Calculated properties

tetragonal rutile SnO₂, Pd_{Sn}, spin state with total moment 0 μB for defect charge 0 and 1 μB for defect charge -1; HISS (remark: the carrier changes its orbital on the way; such barriers missed their lab check, and real ones can be far lower); E_b (Marcus), electron capture, q = 0 0.02 eV; classical hole trapping barrier from configuration-coordinate potential energy curves, defect charge -1 before capture 0.94 eV; hole capture barrier from Marcus theory (initial charge state -1) 0.76 eV
amorphous gallium zinc oxide with an atomic Ga:Zn ratio of 2:1, O atom (neighbours Ga at 1.84 Å (which has 3 O), Zn at 1.86 Å (3 O), Zn at 1.93 Å (4 O); 2.34 Å from the defect) at an O vacancy (charge 0; the missing O was bonded to 2 Ga and 1 Zn; nearest metals Ga at 1.5 Å, Ga at 1.6 Å, Zn at 2.4 Å, Zn at 3.1 Å and Ga at 3.2 Å); r²SCAN (remark: not checked against measurements; a learned potential made the glass; with the core hole its sign may differ); initial-state O 1s core-level binding energy shift relative to the O average in the defect-free film -0.32 eV; initial-state chemical shift of the O 1s XPS binding energy from the same atom's defect-free value 0.49 eV
Cl-modified a-InGaZnO₄ (O → 2 Cl, 0.9 per nm²), initially bare, recoil ejection of ZnCl from the surface, kick along the outward surface normal applied to ZnCl as a unit, bridging ligands included, 2 Zn-O, 1 Zn-Cl and 1 Cl-Zn surface bonds, Zn 1.37 Å beneath the topmost atom, 1.16 nm² supercell, T = 0 K; RPBE on r2SCAN geometries (remark: not checked against measurements; a learned potential made the glass); single-point removal energy of neutral ZnCl with no geometry optimization 4.95 eV
hydroxylated (0001) surface of hexagonal La₂O₃ with 10.0 OH groups per nm², N atom (in C6H18N3Ta; bonded to 2 C and Ta; N-C 1.44 to 1.45 Å, N-Ta 2.04 Å) of the adsorbed product of the step O-H* + O-Ta(NMe2)4* → (O)2Ta(NMe2)3* + HNMe2 (earlier: Ta(NMe2)5 binds at O-H and loses NMe2 as HNMe2), surface concentration Γ = 0.83 nm⁻²; PBEsol ΔSCF on r2SCAN+rVV10 geometries (remark: not checked against measurements; one of several forms of this termination; the surface is metastable, as it has a lower form; the product may have lower forms; a little less sure, as it converged slowly); N 1s BE shift, ref. N bonded to 2 C and Ta in gaseous Ta(NMe2)5, averaged over 5 such atoms -1.69 eV
subsurface interstitial F under the Si-terminated PtSi(011) surface, axes b < a < c, the most weakly bound atom of an adsorbed layer of 5.1 F atoms/nm² (4 per cell), with the others left on the surface, most stable site 2.37 to 4.73 Å deep; BEEF-vdW on rescaled rev-vdW-DF2 geometries (remark: the same calculation in rev-vdW-DF2 missed its lab check on pure metals); energy with respect to surface-adsorbed F 3.82 eV
AlN(101̄0) with one OH on each top Al and one H on each top N, after 6.5 OH per nm² are replaced by Br, periodic surface cell, 0.93 nm² in area; r2SCAN+rVV10 (remark: the starting surface has a lower form); number of broken back bonds per cell 0
interstitial Cl in amorphous In-Ga-Zn oxide (In:Ga:Zn = 4:1:1), mean over sites; HSE06 (remark: a learned potential made the glass; not checked against measurements; a lower hop is often missed; one hop doesn't show how mobile it is); minimum Cl jump barrier, charge state -1 1.64 eV
the first intermediate in the aqueous oxidation of the Ge-Si bond of Ge(OH)3-SiH3 (a cluster model of SiGe) by peracetic acid with HF, 3 further explicit waters, etchant at 1 mol/L, its parts already together, multistep oxidation; at this point: adduct; B3LYP-D4/C-PCM; d(Ge–Si) for the bond to the leaving group 2.390 angstrom; Ge–F bond distance (new bond) 2.007 angstrom; bond angle between the newly attached and departing groups 85 deg
Ge substituted for one Ta atom 3.3 Å beneath the N-terminated (101̄1) surface of ε-TaN; rev-vdW-DF2; distance between Ge and the closest Ta atom 2.81 angstrom
a-Al₂O₃ with F coverage of 7.2 nm⁻², Mg atom (bonded to 6 C, and to 2 F of the surface) of intact adsorbed MgCp2, surface concentration Γ = 0.90 nm⁻²; HSE06 ΔSCF on r2SCAN+rVV10 geometries (remark: its lab check passed, but had no case like this; one small patch, and a learned potential made the glass; the surface is metastable, as it has a lower form; partly dissociated, with a bond stretched by over 18%; its calibration, in a metal, may not carry over; a bond of the surface opens); E_B(Mg 2p3/2) (adsorbate-free surface E_vac = 0, calibrated to one experimental line) 57.68 eV
alpha-quartz SiO2 in P3221, Ge on Si's site next to Sn on Si's site, net spin 1 μB at charge -1 and 0 μB at charge -2; DD-r2SCAN (remark: the same atoms are lower as another defect; such values missed their lab check); FWHM at 0 K of the luminescence from hole capture by a centre of charge -2 0.62 eV
reaction Ti(CH3CH(CH3)O)2* → Ti(CH3CH(CH3)O)* + CH3CH(CH3)O* on Si/Ti-terminated Ti5Si3(0001); rev-vdW-DF2 (remark: the saddle has no imaginary mode on a rigid slab; the program warned about an electronic state); r(Ti···O) of the scissile bond in the transition structure 3.40 angstrom; net atomic Bader charges summed over the adsorbate in the transition state -0.16 e; E_ZPE(TS) − E_ZPE(IS) -0.03 eV
Ga₂O₃ in the amorphous phase, O atom (bonded to 3 Ga at 1.80 to 1.96 Å), pristine, quenched model 5; LAK on r2SCAN geometries (remark: such values missed their lab check; a learned potential made the glass); ¹⁷O C_Q 5.12 MHz
one W adatom on free-standing monolayer 1H-MoS₂ with one Mo replaced by Nb, TS for passing through the sheet; r2SCAN+rVV10 (remark: the path crosses beside the opening); E_def of the sheet 6.83 eV
shorted FeCAP made of (001)-oriented Pca21 Hf₀.₅Zr₀.₅O₂ and (100)-oriented, oxygen-terminated RuO₂ electrodes, 8 cation planes thick, ordered alloy, rutile RuO2 strained to fit the film, abrupt single-domain model, polarization counted from cubic fluorite, with 1 O added for each outermost cation at its top interface, polarized toward the top interface; RPBE on r2SCAN+rVV10 geometries (remark: not checked against measurements; an energy is sensitive to spin; the reference film became distorted at an interface; includes any change in the interface's reconstruction); formation energy of the O-rich interface from the stoichiometric one, referenced to O₂ at 0 K without correction 0.27 eV per O added
HfO2, recoiling Hf atom, monoclinic baddeleyite structure, axes a < b < c, β = 99°, bonded to 7 O, 192-atom cell at 0 K, kicked along [0.39 -0.19 -1], 57° from pointing at a bonded neighbour, on a line that passes 1.2 Å from the O atom 3.5 Å ahead, one trajectory after a recoil of 46.9 eV; r2SCAN molecular dynamics; number of surviving Hf vacancies 1; number of surviving O vacancies 1; residual misplaced atom count (interstitial, shifted or anti-site) 4; number of atoms relocated to another lattice site of their own species 2; final PKA distance d_final from its starting site 3.8 angstrom